Simulation summary

orthorhombic Ba3Cu (Cmcm) | r2SCAN+rVV10 | unscreened plasma frequency 1.29 eV | Fermi velocity vF (rms) 2.38 ×10⁵ m/s | product of resistivity and mean free path 75.3 ×10⁻¹⁶ Ω m² | minimum plasma frequency 1.09 eV | Drude plasma energy (maximum over directions) 1.51 eV | resistivity scaling figure of merit ρλ for the best axis 62.6 ×10⁻¹⁶ Ω m²
orthorhombic Y3Al2Si2 (Immm) | r2SCAN | unscreened plasma frequency 2.49 eV | Fermi velocity vF (rms) 4.07 ×10⁵ m/s | product of resistivity and mean free path 35.7 ×10⁻¹⁶ Ω m² | minimum plasma frequency 1.36 eV | Drude plasma energy (maximum over directions) 3.55 eV | resistivity scaling figure of merit ρλ for the best axis 18.9 ×10⁻¹⁶ Ω m²
monoclinic Ba2Ni2Zn (C2/m) | r2SCAN+rVV10 | unscreened plasma frequency 2.96 eV | Fermi velocity vF (rms) 3.39 ×10⁵ m/s | product of resistivity and mean free path 20.9 ×10⁻¹⁶ Ω m² | minimum plasma frequency 1.60 eV | Drude plasma energy (maximum over directions) 3.48 eV | resistivity scaling figure of merit ρλ for the best axis 15.9 ×10⁻¹⁶ Ω m²
La6GeP4 (Cmcm) | r2SCAN+rVV10 | unscreened plasma frequency 1.82 eV | Fermi velocity vF (rms) 3.46 ×10⁵ m/s | product of resistivity and mean free path 56.9 ×10⁻¹⁶ Ω m² | minimum plasma frequency 0.31 eV | Drude plasma energy (maximum over directions) 2.33 eV | resistivity scaling figure of merit ρλ for the best axis 33.5 ×10⁻¹⁶ Ω m²
rhombohedral YB (R-3m) | r2SCAN+rVV10 | unscreened plasma frequency 4.06 eV | Fermi velocity vF (rms) 4.13 ×10⁵ m/s | product of resistivity and mean free path 12.9 ×10⁻¹⁶ Ω m² | minimum plasma frequency 3.36 eV | Drude plasma energy (maximum over directions) 4.37 eV | resistivity scaling figure of merit ρλ for the best axis 11.2 ×10⁻¹⁶ Ω m²
rhombohedral LuCo3 (R-3m) | r2SCAN | unscreened plasma frequency 3.19 eV | Fermi velocity vF (rms) 2.94 ×10⁵ m/s | product of resistivity and mean free path 17.3 ×10⁻¹⁶ Ω m² | minimum plasma frequency 3.10 eV | Drude plasma energy (maximum over directions) 3.36 eV | resistivity scaling figure of merit ρλ for the best axis 17.2 ×10⁻¹⁶ Ω m²
monoclinic Th3SnN3 (C2/m) | r2SCAN | unscreened plasma frequency 2.30 eV | Fermi velocity vF (rms) 5.85 ×10⁵ m/s | product of resistivity and mean free path 68.3 ×10⁻¹⁶ Ω m² | minimum plasma frequency 0.25 eV | Drude plasma energy (maximum over directions) 3.95 eV | resistivity scaling figure of merit ρλ for the best axis 24.4 ×10⁻¹⁶ Ω m²
Ca2PdAl (R3m) | r2SCAN+rVV10 | unscreened plasma frequency 4.42 eV | Fermi velocity vF (rms) 6.10 ×10⁵ m/s | product of resistivity and mean free path 16.7 ×10⁻¹⁶ Ω m² | minimum plasma frequency 4.12 eV | Drude plasma energy (maximum over directions) 4.57 eV | resistivity scaling figure of merit ρλ for the best axis 16.2 ×10⁻¹⁶ Ω m²